perovskite MnVO3 by r2SCAN+U → mean spins with what they induce (Mn) 5 μB, mean spins with what they induce (V) 1 μB
La2Pd3Ag6 (P-62m) by r2SCAN meta-GGA → nearest neighbours (Pd–Ag) 2.66 Å, nearest neighbours (La–Pd) 3.19 Å
Ce3Mn2P2N3 (I4/mmm) by r2SCAN meta-GGA → nearest neighbours (P–N) 1.72 Å, nearest neighbours (Mn–P) 2.27 Å, nearest neighbours (Ce–N) 2.38 Å
Fe14CoGa (Cmmm) by r2SCAN meta-GGA → resistivity times mean free path along worst axis 14.4 ×10⁻¹⁶ Ω m², spin polarisation of current 63 %
C22H12N6NiS4 (P-1) by r2SCAN+rVV10 → mean electron mass 3.50 electron masses
Rh3SBr7 (P3m1) by HSE06 hybrid DFT → calculated band gap 2.1 eV
GdRh3C (Pm-3m) by r2SCAN meta-GGA → bulk modulus 210 GPa
Sr3CaCu (Pm-3m) by r2SCAN meta-GGA → interband ε2 (0.5 eV) 35, interband ε2 (0.75 eV) 34, interband ε2 (1 eV) 25, interband ε2 (1.25 eV) 18, interband ε2 (1.5 eV) 14, interband ε2 (2 eV) 4.8
LuY3O6 (C2) by r2SCAN meta-GGA → shear modulus 68.0 GPa, Young's modulus 178 GPa, Poisson ratio 0.31, density 6.09 g/cm³, hydrostatic bulk modulus 153 GPa, universal anisotropy index 0.10
AmMgH4 (Cmc21) by r2SCAN meta-GGA → states at the Fermi level 0.074 per eV per atom
CsZnH3 (P21/c) by r2SCAN shifted to the HSE06 gap → refractive index at 589 nm (perpendicular to the bc plane) 1.74, refractive index at 589 nm (along c) 1.74, refractive index at 589 nm (along b) 1.75
Ca2Ni2Rh3B4 (Fmmm) by r2SCAN meta-GGA → shear modulus 61.6 GPa, Young's modulus 165 GPa, Poisson ratio 0.34, density 6.37 g/cm³, hydrostatic bulk modulus 167 GPa, universal anisotropy index 0.88
NaGdCu2F8 (I422) by r2SCAN meta-GGA → magnetisation 0.39 T
Cu(IO3)(OH) (basic copper iodate) (Pnma) by HSE06 hybrid DFT → sizes of the largest moments within atomic spheres (Cu) 0.76 μB
K4Mg3F10 (I4/mmm) by r2SCAN meta-GGA → energy above hull 0.0 meV/atom, cohesive energy 4.52 eV/atom, density 3.04 g/cm³
MnSn3 (Cmce) by r2SCAN meta-GGA → mean Bader basin volume (Mn) 14.2 Å³, mean Bader basin volume (Sn) 27.4 Å³
CaLaMg2In2 (P-3m1) by r2SCAN meta-GGA → permittivity at 633 nm (ε1) -0.10, permittivity at 633 nm (ε2) 16
BaPtNpO6 (P312) by r2SCAN shifted to the HSE06 gap → onset of direct absorption at 1 per μm 3.08 eV, calculated onset above band gap 0.13 eV, onset of direct absorption at 10 per μm 3.42 eV, direct absorption at 589 nm 0.00 per μm, efficiency of an ideal solar cell 0.5 μm thick by direct absorption 3.8 %
Y3Cr2N6 (C2/m) by r2SCAN meta-GGA → largest spin moment within a sphere 1.04 μB
SrGaTeO6 (P-31c) by r2SCAN meta-GGA → magnetisation 0.093 T, spin polarisation at Fermi level -100 %
InSe3 (P1) by r2SCAN+rVV10 shifted to the HSE06 gap → refractive index at 589 nm (at 43° from a) 3.01, refractive index at 589 nm (at 38° from c) 3.25, refractive index at 589 nm (at 40° from b) 3.81
(H3O)SbF6 (I213) by r2SCAN+rVV10 → nearest neighbours (O–H) 0.99 Å, nearest neighbours (H–F) 1.59 Å, nearest neighbours (Sb–F) 1.87 Å
Cs2TlMoBr6 (Fm-3m) by r2SCAN+U+rVV10 → field gradient Vzz (Cs) 0.00 ×10²¹ V/m², field gradient Vzz (Tl) -0.052 ×10²¹ V/m², field gradient's asymmetry (Tl) 0.00, field gradient Vzz (Mo) 0.031 ×10²¹ V/m², field gradient's asymmetry (Mo) 0.00, quadrupole coupling size (Mo) 0.017 MHz
Cs3P7 (P41) by r2SCAN+rVV10 → electron density of states mass 1.8 m_e, effective density of conduction states at 300 K 6.3e+19 per cm³, distance to the next conduction band 0.00 eV, hole mass 12 m_e, hole density of states mass 11 m_e, effective density of valence states at 300 K 9.5e+20 per cm³
MgV2Br6 (C2/m) by r2SCAN+U+rVV10 → hole mass (along b) 4.0 m_e, hole mass (at 2° from a) 6.7 m_e, hole mass (at 2° from the normal to the ab plane) 25 m_e
Ce2Ni21B6 (Fm-3m) by r2SCAN meta-GGA → absorption of a small sphere in water (400 to 700 nm) 15 μm²/μm³, absorption of a small sphere in water (700 to 1350 nm) 4.2 μm²/μm³
Cr2MnZnN (Amm2) by r2SCAN meta-GGA → field gradient Vzz (N) 1.45 ×10²¹ V/m², field gradient's asymmetry (N) 0.21, quadrupole coupling size (N) 0.717 MHz, highest NQR line (N) 0.575 MHz
SrAu2Al (Pnma) by r2SCAN meta-GGA → unscreened plasma energy of free electrons 3.64 eV, least unscreened plasma energy over polarisations 3.18 eV, lowest plasmon 8.99 eV, plasmonic quality −ε1/ε2 at 633 nm 0.51, sunlight absorbed by an opaque piece 35 %, daylight through a 10 nm film 31 %
Ce2Fe2O3S2 (I4/mmm) by r2SCAN meta-GGA → electrons per atom (filled shells, Ce 5d) 1.3, band centre from the Fermi level (filled shells, Ce 5d) -4.81 eV, electrons per atom (filled shells, Ce 4f) 1.1, band centre from the Fermi level (filled shells, Ce 4f) -0.80 eV, electrons per atom (filled shells, Fe 3d) 6.4, band centre from the Fermi level (filled shells, Fe 3d) -3.19 eV
U3O6S2 (Amm2) by r2SCAN+U → distance to the next valence band of its spin 0.08 eV
C18H26K2N2O4S4 (P-1) by r2SCAN+rVV10 → shear modulus 9.4 GPa, Young's modulus 23.8 GPa, Poisson ratio 0.27, density 1.56 g/cm³, hydrostatic bulk modulus 16.1 GPa, universal anisotropy index 1.0
PdAuTe4 (C2/m) by r2SCAN+rVV10 → resistivity times mean free path along worst axis 26.9 ×10⁻¹⁶ Ω m²